First-principles data

With RPBE + defect scattering theory, we obtain for Li vacancy in LiAl (Fd-3m) (remark: not checked against measurements; may not be converged with the cell's size) a residual resistivity per atomic percent in the dilute limit of 2.59 μΩ cm per at.%. Calculations on the etch step (*O)SiF3 + HCl(g) → *OH + SiClF3(g) (HCl breaking the last Si-O back bond) on α-cristobalite SiO2(101) surface with 4.9 single silanols/nm² (1.63 nm² cell) with HSE06-D3(BJ)//r2SCAN+rVV10 with a ωB97M-V cluster correction (remark: r2SCAN+rVV10 missed its lab check on barriers) yield a forward barrier from the adsorbed state of 1.28 eV, a transition-state energy relative to the separated reactants of 0.87 eV and a reverse barrier from the adsorbed products of 0.64 eV. With harmonic transition-state theory on rev-vdW-DF2, we obtain for the reaction HCN* → CN* + H* on Si-terminated TiSi(210) (axes b < c < a) (remark: this method missed its lab check on barriers) a log10 of the forward rate constant in s⁻¹ at 200 °C of 4.1, a log10 of the forward rate constant in s⁻¹ at 300 °C of 5.7, a log10 of the forward rate constant in s⁻¹ at 400 °C of 6.9, a lg(k_rev/s⁻¹) at 300 °C, site-normalised, unit coverages of 7.1 and a reactive sticking coefficient at 300 °C (log10) of 0.0. Calculations on MoSi2-type Ti2Zn (I4/mmm) with RPBE + Boltzmann transport with electron-phonon scattering (remark: the same calculation in r2SCAN missed its lab check on Hall coefficients for a constant mean free path) yield a normal Hall coefficient at 295 K (low field along a, negative for n-type conduction) of -1.11 ×10⁻¹⁰ m³/C, an ordinary weak-field Hall coefficient at 295 K with the field along the c axis (negative for electron-like carriers) of -0.394 ×10⁻¹⁰ m³/C, an orientationally averaged weak-field ordinary Hall coefficient at 295 K of -0.870 ×10⁻¹⁰ m³/C and a phonon-limited Hall mobility at 295 K from direction-averaged transport coefficients of 1.6 cm2/V·s.